W₂SSeTe₂ (P3m1), point defect Bi(Te) (site 2 of 2), 1-in-8 replacement | r²SCAN+rVV10 | a-axis lattice constant 3.357 Å | c 13.72 Å | average distance from the dopant site to its 3 nearest neighbors 2.872 Å | change in average atomic volume -0.206 %
PdTeSe (P3m1), (11-20) surface, 9.8 Å thick film | r²SCAN | electronic density of states near the Fermi level (within about 0.2 eV) 0.246 states/eV per atom
WMo (C2/m), neutral point defect V(W) (next to 2 Mo and 6 W), supercell of 24 atoms, under molybdenum-rich conditions | PBEsol | ΔE_f 3.39 eV
Sc₂Zn₂InGaO₈ (Cm), neutral point defect V(Sc) (site 2 of 2), 28 atoms per supercell | r²SCAN | total spin moment per cell 3 Bohr magnetons | largest on-site spin moment 0.378 Bohr magnetons
GaAlN₂ (Cm), point defect C(N) (site 4 of 6), 1-in-18 replacement | PBE | substitution energy 4.09 eV
Ba₂ZrRuO₆ (P4/mmm), point defect Sr(Ba), 1-in-8 replacement | HSEsol | total spin moment per cell 8.208 Bohr magnetons | largest on-site spin moment 1.175 Bohr magnetons
B2 HfCo (Pm-3m), (110) surface, 11.2 Å film | PW91 (remark: doubtful) | vacuum work function 3.66 eV
Ga4Al2P3Sb2As (Cm) | LDA | calculated band gap 0.49 eV